First-principles data

Crystal	Symmetry	Method	Remark	Result
hexagonal PdNi3Co4	P-6m2	PET-OMat-S (machine-learned potential)	-	arithmetic mean of the Voigt and Reuss shear moduli 82.21 GPa; E_VRH 214.5 GPa; elastic stiffness constant C11 307.3 GPa; elastic stiffness constant C12 139.3 GPa; elastic stiffness constant C13 105.8 GPa; elastic stiffness constant C33 332.5 GPa
monoclinic Mo2TaHfZr4C8	C2/m	SevenNet-0 (machine-learned potential)	-	arithmetic mean of the Voigt and Reuss shear moduli 117.2 GPa; E_VRH 305.5 GPa; frequency of the highest optical mode at Γ in the computed cell 659.9 1/cm; mixing enthalpy with respect to P2/m Zr2TaMoC4 and P2/m Zr2HfMoC4 -1.255 meV per atom; Poisson's ratio (Voigt–Reuss–Hill average) 0.304; longitudinal wave speed cL in a polycrystal 6.920 km/s
cubic RuBa2LiO6	Fm-3m	PBEsol	doubtful	arithmetic mean of the Voigt and Reuss shear moduli 49.74 GPa; E_VRH 127.4 GPa; elastic stiffness constant C11 143.9 GPa; elastic stiffness constant C12 73.37 GPa; elastic stiffness constant C44 62.64 GPa; Poisson's ratio (Voigt–Reuss–Hill average) 0.281
TaW5Mo6	Immm	EAM (force field)	-	arithmetic mean of the Voigt and Reuss shear moduli 129.1 GPa; E_VRH 336.2 GPa; Poisson's ratio (Voigt–Reuss–Hill average) 0.302; longitudinal wave speed cL in a polycrystal 5.604 km/s; S-wave velocity of the polycrystalline material 2.987 km/s; elastic-constant Debye temperature TD 394.1 K
Sc6GeTe4S	C2/m	PET-OMat-S (machine-learned potential)	-	arithmetic mean of the Voigt and Reuss shear moduli 31.06 GPa; E_VRH 79.60 GPa; frequency of the highest optical mode at Γ in the computed cell 316.2 1/cm; mixing enthalpy with respect to C2/m Sc6GeS5 and C2/m Sc6GeTe5 23.10 meV per atom; Poisson's ratio (Voigt–Reuss–Hill average) 0.281; longitudinal wave speed cL in a polycrystal 4.448 km/s
trigonal Ga2Pb7	P-31m	PET-MAD-S 1.6 (machine-learned potential)	-	arithmetic mean of the Voigt and Reuss shear moduli 4.78 GPa; E_VRH 13.83 GPa; elastic stiffness constant C11 52.64 GPa; elastic stiffness constant C12 40.68 GPa; elastic stiffness constant C13 36.40 GPa; elastic stiffness constant C33 57.79 GPa
monoclinic ordered Sn1.5Si3.5C	Cm	PET-OMat-S (machine-learned potential)	-	arithmetic mean of the Voigt and Reuss shear moduli 29.03 GPa; E_VRH 73.45 GPa; frequency of the highest optical mode at Γ in the computed cell 757.3 1/cm; Poisson's ratio (Voigt–Reuss–Hill average) 0.265; longitudinal wave speed cL in a polycrystal 4.627 km/s; S-wave velocity of the polycrystalline material 2.617 km/s
rhombohedral SnPb4SeTe4	R-3m	PET-OMat-S (machine-learned potential)	-	arithmetic mean of the Voigt and Reuss shear moduli 19.14 GPa; E_VRH 49.27 GPa; elastic stiffness constant C11 63.03 GPa; elastic stiffness constant C12 21.05 GPa; elastic stiffness constant C13 31.54 GPa; elastic stiffness constant C33 52.20 GPa
tetragonal Al4CuIr5	P4/mmm	SevenNet-0 (machine-learned potential)	-	arithmetic mean of the Voigt and Reuss shear moduli 38.47 GPa; E_VRH 109.9 GPa; elastic stiffness constant C11 264.1 GPa; elastic stiffness constant C12 247.6 GPa; elastic stiffness constant C13 239.9 GPa; elastic stiffness constant C33 331.4 GPa
tetragonal Al2CoRu2	I4/mmm	PET-OMat-S (machine-learned potential)	-	arithmetic mean of the Voigt and Reuss shear moduli 79.14 GPa; E_VRH 206.0 GPa; elastic stiffness constant C11 220.8 GPa; elastic stiffness constant C12 157.4 GPa; elastic stiffness constant C13 138.2 GPa; elastic stiffness constant C33 248.6 GPa
hexagonal CaSrGe	P-62m	PBEsol	-	arithmetic mean of the Voigt and Reuss shear moduli 24.93 GPa; E_VRH 60.64 GPa; elastic stiffness constant C11 64.24 GPa; elastic stiffness constant C12 22.85 GPa; elastic stiffness constant C13 19.53 GPa; elastic stiffness constant C33 68.10 GPa
orthorhombic CoFe2Mn	Pmm2	PET-OMat-S (machine-learned potential)	-	arithmetic mean of the Voigt and Reuss shear moduli 85.79 GPa; E_VRH 219.4 GPa; Poisson's ratio (Voigt–Reuss–Hill average) 0.279; longitudinal wave speed cL in a polycrystal 5.823 km/s; S-wave velocity of the polycrystalline material 3.226 km/s; elastic-constant Debye temperature TD 475.9 K
Ta3WMo	C2/m	SevenNet-0 (machine-learned potential)	-	arithmetic mean of the Voigt and Reuss shear moduli 42.71 GPa; E_VRH 121.0 GPa; Poisson's ratio (Voigt–Reuss–Hill average) 0.417; longitudinal wave speed cL in a polycrystal 4.347 km/s; S-wave velocity of the polycrystalline material 1.642 km/s; elastic-constant Debye temperature TD 214.7 K
Sc5Al3N8	Pmmm	PBEsol	-	arithmetic mean of the Voigt and Reuss shear moduli 164.9 GPa; E_VRH 397.9 GPa; Poisson's ratio (Voigt–Reuss–Hill average) 0.207
cubic AlIrTaLi	F-43m	PET-MAD-S 1.6 (machine-learned potential)	-	arithmetic mean of the Voigt and Reuss shear moduli 93.02 GPa; E_VRH 239.0 GPa; elastic stiffness constant C11 258.3 GPa; elastic stiffness constant C12 148.5 GPa; elastic stiffness constant C44 132.4 GPa; Poisson's ratio (Voigt–Reuss–Hill average) 0.285
trigonal In2AlB3P3Sb3	P31m	PET-OMAD-S (machine-learned potential)	-	arithmetic mean of the Voigt and Reuss shear moduli 45.75 GPa; E_VRH 114.9 GPa; frequency of the highest optical mode at Γ in the computed cell 653.1 1/cm; mixing enthalpy with respect to P3m1 InBPSb and P3m1 AlBPSb -2.746 meV per atom; Poisson's ratio (Voigt–Reuss–Hill average) 0.256; Vickers hardness predicted by an empirical model 6.908 GPa
tetragonal GaIn6N7	I-4m2	PBEsol	-	arithmetic mean of the Voigt and Reuss shear moduli 57.30 GPa; E_VRH 151.4 GPa; elastic stiffness constant C11 236.9 GPa; elastic stiffness constant C12 65.28 GPa; elastic stiffness constant C13 120.4 GPa
cubic Rh6Ca2B	Fm-3m	PET-OMAD-S (machine-learned potential)	-	arithmetic mean of the Voigt and Reuss shear moduli 69.46 GPa; E_VRH 183.1 GPa; elastic stiffness constant C11 245.5 GPa; elastic stiffness constant C12 128.8 GPa; elastic stiffness constant C44 78.04 GPa; Poisson's ratio (Voigt–Reuss–Hill average) 0.318
tetragonal Pb8AuAg3Ca4	I-42m	PET-OMat-S (machine-learned potential)	-	arithmetic mean of the Voigt and Reuss shear moduli 12.53 GPa; E_VRH 33.99 GPa; frequency of the highest optical mode at Γ in the computed cell 160.9 1/cm; mixing enthalpy with respect to P4/nmm CaAgPb2 and P4/nmm CaAuPb2 -0.554 meV per atom; Poisson's ratio (Voigt–Reuss–Hill average) 0.356; longitudinal wave speed cL in a polycrystal 2.509 km/s
orthorhombic GaBP2	Cmmm	PET-MAD-S 1.6 (machine-learned potential)	-	arithmetic mean of the Voigt and Reuss shear moduli 65.76 GPa; E_VRH 163.6 GPa; frequency of the highest optical mode at Γ in the computed cell 733.4 1/cm; mixing enthalpy with respect to P42/mnm GaP and P42/mnm BP 151.8 meV per atom; Poisson's ratio (Voigt–Reuss–Hill average) 0.244; Vickers hardness predicted by an empirical model 9.929 GPa
orthorhombic SnFeAg2SeS3	Pmn21	PET-OMat-S (machine-learned potential)	not the ground state	arithmetic mean of the Voigt and Reuss shear moduli 15.12 GPa; E_VRH 41.37 GPa; frequency of the highest optical mode at Γ in the computed cell 301.9 1/cm; mixing enthalpy with respect to Pmn21 Ag2FeSnSe4 and Pmn21 Ag2FeSnS4 4.618 meV per atom; Poisson's ratio (Voigt–Reuss–Hill average) 0.368; longitudinal wave speed cL in a polycrystal 3.848 km/s
AlFeNi2C	P4/mmm	SevenNet-l3i5 (machine-learned potential)	-	arithmetic mean of the Voigt and Reuss shear moduli 72.94 GPa; E_VRH 197.4 GPa; elastic stiffness constant C11 385.3 GPa; elastic stiffness constant C12 101.7 GPa; elastic stiffness constant C13 142.9 GPa; elastic stiffness constant C33 500.1 GPa
monoclinic In2Sc3YN6	C2	PET-OMat-S (machine-learned potential)	-	arithmetic mean of the Voigt and Reuss shear moduli 100.1 GPa; E_VRH 251.9 GPa; Poisson's ratio (Voigt–Reuss–Hill average) 0.258
orthorhombic ZnCd4Se2Te3	Imm2	Stillinger-Weber (force field)	-	arithmetic mean of the Voigt and Reuss shear moduli 23.19 GPa; E_VRH 59.97 GPa; Poisson's ratio (Voigt–Reuss–Hill average) 0.293; longitudinal wave speed cL in a polycrystal 3.696 km/s; S-wave velocity of the polycrystalline material 2.000 km/s; elastic-constant Debye temperature TD 213.3 K